Ga1 Sb1 / AFQMC / cohesive energy: 3.122 eV/atom; vs measured: cohesive energy = 587 kJ/mol (heats of formation)
SrZnB2O5 (space group C2) / AFQMC / cohesive energy: 5.849 eV/atom
Be1 S1 (space group Fm-3m) / AFQMC / cohesive energy: 3.953 eV/atom; vs measured: Be1 S1 (F-43m): cohesive energy = 199.7 kcal/mol
BSeF (space group Amm2) / AFQMC / cohesive energy: 4.463 eV/atom
wurtzite GaAs / AFQMC / cohesive energy: 3.386 eV/atom; vs measured: GaAs (F-43m): cohesive energy = 3.26 eV per atom
B1 Na1 O2 (space group C2/c) / AFQMC / cohesive energy: 5.536 eV/atom
Ca1 Mg1 Se2 (space group R3m) / AFQMC / cohesive energy: 3.836 eV/atom
Al1 P1 S1 Si1 (space group P3m1) / AFQMC / cohesive energy: 4.352 eV/atom
Ba1 H1 N1 (space group I4mm) / AFQMC / cohesive energy: 3.741 eV/atom
Cd1 Li1 O2 Rb1 (space group P3m1) / AFQMC / cohesive energy: 3.271 eV/atom
C2 Cs1 Cu1 (space group P4/mmm) / AFQMC / cohesive energy: 4.659 eV/atom
wurtzite BAs (space group P63mc) / AFQMC / cohesive energy: 4.626 eV/atom
Al1 H5 K2 (space group P4/mmm) / AFQMC / cohesive energy: 2.430 eV/atom
AlHI (space group Immm) / AFQMC / cohesive energy: 2.408 eV/atom
Al1 As1 / AFQMC / cohesive energy: 3.887 eV/atom; vs measured: cohesive energy = 774 kJ/mol (zincblende, heat of atomization at 298 K, from thermochemical data)
Ag1 H1 S1 (space group Aem2) / AFQMC / cohesive energy: 2.863 eV/atom
Al2 Se1 Sn1 (space group I-42d) / AFQMC / cohesive energy: 3.622 eV/atom
ZnO (space group F-43m) / AFQMC / cohesive energy: 3.780 eV/atom; vs measured: ZnO (P63mc): cohesive energy = 3.78 eV per atom (printed per chemical bond, four bonds per atom pair)
ordered Ba0.5Sr0.5O2 (space group Cmmm) / AFQMC / cohesive energy: 4.512 eV/atom
Cd1 Mg1 S1 Te1 (space group P3m1) / AFQMC / cohesive energy: 2.953 eV/atom
Cl4 Cs1 H2 K1 (space group I422) / AFQMC / cohesive energy: 2.898 eV/atom
Be1 Na1 P1 (space group P4/nmm) / AFQMC / cohesive energy: 3.268 eV/atom
Cl (space group R-3m) / AFQMC / cohesive energy: 1.460 eV/atom; vs measured: Cl (solid, Cmce): cohesive energy = 1.4 eV per atom (at melting point)
S6 Sn2 Te1 (space group P-31m) / AFQMC / cohesive energy: 3.298 eV/atom
C (space group Fd-3m) / AFQMC / cohesive energy: 7.518 eV/atom; vs measured: cohesive energy = 170 kcal/mol (diamond, approximate)
Be1 Cd1 Ge1 O4 (space group I-4) / AFQMC / cohesive energy: 4.878 eV/atom
BaSr2As2 (space group P-3m1) / AFQMC / cohesive energy: 3.466 eV/atom
Li2 N1 O4 Tl1 (space group I-42m) / AFQMC / cohesive energy: 3.583 eV/atom
Li6AsO5I (space group F-43m) / AFQMC / cohesive energy: 4.164 eV/atom
LiC2N2Br (space group C2/m) / AFQMC / cohesive energy: 4.511 eV/atom
Cu2 Se2 Sr1 (space group P-3m1) / AFQMC / cohesive energy: 3.771 eV/atom
Al2 As3 Ga2 P1 (space group Cm) / AFQMC / cohesive energy: 3.741 eV/atom